First-principles data

Q: What does r²SCAN give for a substitutional I impurity at the Te site in neptunium monotelluride (NpTe) (#225) (1 in 16)?
A: The electronic density of states near the Fermi level (within about 0.4 eV) is 1.484 states/eV per atom, the spin polarisation of the electronic states near the Fermi level is 70.82 %, the net spin magnetic moment per cell is 71.05 μB and the maximum site-projected spin moment is 4.185 μB.

Q: What does r²SCAN give for a (010)-oriented Zr₃HfS₆ surface (#12) (21.3 Å film)?
A: The mean nearest-neighbour distance is 2.520 angstrom, the film thickness measured between the outermost atomic centers is 19.96 angstrom and the closest atom–atom distance is 2.450 angstrom.

Q: What does r²SCAN give for a (100)-oriented IrTi₄Zr surface (#12) (16.1 Å film)?
A: The mean nearest-neighbour distance is 2.561 angstrom, the film thickness measured between the outermost atomic centers is 15.07 angstrom and the closest atom–atom distance is 2.113 angstrom.

Task: estimate the r²SCAN result for a (110)-oriented Al₃RhRu₂ surface (#123) (6.3 Å film).
Answer: specific surface energy 2.37 J m-2

Task: estimate the WC result for AuPd₄La₂Sb₃ (#115).
Answer: electronic density of states near the Fermi level (within about 0.4 eV) 0.459 states/eV per atom

Task: estimate the GGA-PBEsol result for C substituting for N (6-fold site) in ZnHfN2 (P3m1) (1 in 18) (remark: doubtful: the moment doesn't fit the electron count, so bands are partly filled on this k-mesh).
Answer: net spin magnetic moment per cell 0.749 μB and maximum site-projected spin moment 0.153 μB

Q: What does GGA-PBEsol give for VTi₂HfO₈ (#71)?
A: The minimum optical phonon frequency ω_min at the Γ point (imaginary modes negative) is 75.85 1/cm.

Q: What does TM give for a substitutional Zr impurity at the Sc site in CrScMgS₄ (#74) (1 in 4) (remark: doubtful: the moment doesn't fit the electron count, so bands are partly filled on this k-mesh)?
A: The net spin magnetic moment per cell is 12.56 μB and the maximum site-projected spin moment is 3.023 μB.

Task: estimate the LDA result for Fe2Co3Cu3 (P-4m2).
Answer: electronic density of states near the Fermi level (within about 0.4 eV) 0.848 states/eV per atom, spin polarisation of the electronic states near the Fermi level -51.40 % and maximum site-projected spin moment 2.545 μB

Task: estimate the r²SCAN result for a substitutional Mo impurity at the Ti site in GaTi₂N MAX phase (1 in 16).
Answer: electronic density of states near the Fermi level (within about 0.4 eV) 0.421 states/eV per atom

Q: What does r²SCAN+rVV10 give for neutral Ga on the As site (site 4 of 4) in Ga₃B₅N₄As₄ (#8) (32-atom cell)?
A: The electronic density of states near the Fermi level (within about 0.4 eV) is 0.054 states/eV per atom.

Q: What does HSE give for Cs2K2ZnBi2 (R-3m)?
A: The hole eff. mass (directional harmonic avg.) is 1.203 m₀.

Q: What does PBEsol+DMFT give for CuNi₂Co (#123)?
A: The largest long-lived d-shell local moment in the paramagnetic state is 1.076 μB and the highest instantaneous on-site magnetic moment of the d electrons is 1.675 μB.

Task: estimate the B3LYP result for a substitutional N impurity at the O site (next to 2 Hf and 1 Ti) in hafnium titanate (HfTiO₄) (#113) (1 in 16) (remark: doubtful).
Answer: computed widest band gap in the vicinity of the Fermi level 2.469 eV
In experiments on HfTiO4 (orthorhombic, Pbcn), the optical gap is 3.42 eV (film, as deposited, indirect allowed transition, XPS Hf:Ti 0.48:0.52, optical absorption).

Q: What does rMS-RPBEl give for SbSe₁₁Cl₆ (#1) (middle pair) (remark: doubtful: it includes the strain energy of another functional's geometry)?
A: The binding energy E_b of the defect pair (negative for attraction) is 0.093 eV.

Q: What does r²SCAN+D3(BJ)-ATM give for a substitutional Au impurity at the Mg site in ZrMg₂O₄ (#141) (1 in 8)?
A: The computed widest band gap in the vicinity of the Fermi level is 1.335 eV and the computed occupied-unoccupied gap is 0.455 eV.